Within hybrid DFT (HSE06), N_O near the a-SiO$_2$/a-InGaZnO$_4$ interface (0.3 Å deep in the a-SiO$_2$ layer measured from interface 1, bonded to 1 In, 1 Si and 1 Zn) (remark: one site in one model; shallow levels aren't counted; includes a wider rearrangement of the stack; a more oxidized form may be more stable; its depth differs with its charge) is found to have a stable charge with the Fermi level at the VBM of amorphous InGaZnO4 of 5 e and a stable charge with the Fermi level at the CBM of amorphous InGaZnO4 of -1 e.
Fe_Ga near the a-Al$_2$O$_3$/a-InGaZnO$_4$ interface (0.4 Å deep in the a-InGaZnO$_4$ layer measured from interface 2, bonded to 5 O) was studied in TASK (remark: one site in one model; shallow levels aren't counted), where its stable charge with the Fermi level at the VBM of amorphous InGaZnO4 equals 1 e and its stable charge with the Fermi level at the CBM of amorphous InGaZnO4 equals 0.00 e.